First-principles data

monoclinic Ni₃O₅Sn in C2/c by r2SCAN+U+rVV10 => calculated band-gap energy 2.25 eV
tetragonal CHfV₂ in I4/mmm by r2SCAN meta-GGA => calculated band-gap energy 0.00 eV
tetragonal MnN₂Sc in I4₁/amd by r2SCAN meta-GGA => calculated band-gap energy 0.96 eV
rhombohedral Br₆CdSn in R-3 by HSE06 hybrid DFT => calculated band-gap energy 1.96 eV